r²SCAN shifted to the HSE06 gap+SOC predicts that Cs2Ca2BiSb (P4mm) has a n_o(589 nm) of 3.27 and a n (E ∥ c, λ = 589 nm) of 3.37.
r²SCAN shifted to the HSE06 gap gives Rb2PdPoO6 (P-3m1) a n_o(589 nm) of 1.97 and a n (E ∥ c, λ = 589 nm) of 2.50.
r²SCAN+rVV10 shifted to the HSE06 gap gives HoDyGeCl2 (P3m1) a n_o(589 nm) of 2.12 and a n (E ∥ c, λ = 589 nm) of 3.15.
r²SCAN+rVV10 shifted to the HSE06 gap predicts that C6H13N3O11P2Zn2 (P-1) has a refractive index (589 nm, 46° from c) of 1.59, a refractive index at 589 nm in a direction 25° from the b axis of 1.64 and a 589 nm refractive index along an indicatrix axis inclined at 39° to a of 1.68.
r²SCAN shifted to the HSE06 gap gives ZnRb4Si2O7 (P-1) a refractive index (589 nm, 26° from c) of 1.58, a 589 nm refractive index along an indicatrix axis inclined at 17° to a of 1.59 and a refractive index at 589 nm in a direction 46° from the b axis of 1.61.
r²SCAN+U shifted to the HSE06 gap predicts that rhombohedral CeOF has a n_o(589 nm) of 1.86 and a n (E ∥ c, λ = 589 nm) of 1.83.
r²SCAN+rVV10 shifted to the HSE06 gap gives K2YBiTe4 (P2/m) an index of refraction at 589 nm almost perpendicular to the ab-plane of 3.00, a 589 nm refractive index along an indicatrix axis inclined at 5° to a of 3.61 and a n_b(589 nm) of 3.69.
r²SCAN shifted to the HSE06 gap gives NaC2O2 (P21/c) a 589 nm refractive index along an indicatrix axis inclined at 23° to a of 1.54, a n_b(589 nm) of 1.92 and a refractive index (589 nm, 24° from c) of 1.98.